DFT-PBEsol gives C11b MoSi₂ with Al substituted on Mo sites at the (114)[1-10] symmetric tilt grain boundary (solute coverage of one atom per 0.81 nm²) (remark: not checked against measurements) an impurity segregation energy at the most favourable site with respect to a substitutional lattice site in bulk MoSi₂ (negative = exothermic) of -1.64 eV.